DFT results

At the transition-state theory on optB88-vdW//r2SCAN+rVV10 (no better than guessing on published processes) level, the initial uptake of HfI4 after the inhibitor acetic acid (100 Pa; a full layer wherever it stays) on pair of bare Cu(111) and, as its reference, amorphous SiO₂ with 4.1 OH/nm² (precursor gas at 10 Pa) (remark: r2SCAN+rVV10 missed its lab check on sticking probabilities; first steps on ideal surfaces, not a film's selectivity; one patch of a glass that a learned potential made; the limits are for a further step that takes 1 s or no time; the reference surface relaxed to a lower form; the slab has a lower form; this approach missed its lab check on selectivity; uptake on Cu(111) is rough; uptake on SiO2 may be too high) shows a lower limit of log10 of the uptake-rate ratio Cu(111)/SiO₂ at 150 °C of -9.4 and an upper bound for the uptake rate on Cu(111) relative to that on SiO₂, as log10, at 150 °C of -2.7.